First-principles data

| formula | space group | method | volume per atom [Å³/atom] |
|---|---|---|---|
| rhombohedral HgSnF6 | R-3, #148 | HSE06 | 17.3 |
| orthorhombic Ru2PtCu2Al3 | Cmm2, #35 | PBEsol | 13.4 |